According to r2SCAN+rVV10, the band of the antisymmetric N-C stretch of CH3 bonded to N (mixed with the rock of CH3 bonded to N; the lower in wavenumber of 2 such; one mode per cell) at the reacting site after the step O-Mo(NMe2)3* → O-MoH(NMe2)2* + MeN=CH2 (earlier: Mo(NMe2)4 binds at O-H and loses NMe2 as HNMe2) on OH-terminated α-cristobalite SiO2(101) with 4.9 single Si-OH groups per nm² (1.6 nm² per periodic cell) (remark: the product may have lower forms) has an average bond length for the stretching mode of 1.461 Å, a longitudinal interatomic force constant (Cartesian IFC) of the bond of 17.7 eV/Å² and a share of the assigned vibration in the band of 45 %.